DFT results

pyrochlore indium digermanate by HSE06 -> unit-cell edge length a 9.718 Å
PtTe (space group R-3m), Sn_Te center, 1 in 14 by r²SCAN+D3(BJ) -> unit-cell edge length a 3.961 Å, c 20.03 Å, ⟨dNN⟩ (dopant site, 3-fold coordination) 2.640 Å, ΔV_atom/V_atom -0.503 %
lanthanum lutetium oxide (LaLuO3) (space group P6_3/mmc) by r2SCAN -> unit-cell edge length a 3.811 Å, c 12.87 Å
KNa2NiO2 (space group I4/mmm), Mn substituting for Ni, 1 in 5 by r2SCAN (remark: doubtful: the cells may be in different spin or electronic states, so their differences needn't come from the stated change) -> unit-cell edge length a 4.656 Å, c 9.112 Å, ⟨dNN⟩ (dopant site, 2-fold coordination) 1.817 Å, ΔV_atom/V_atom 2.209 %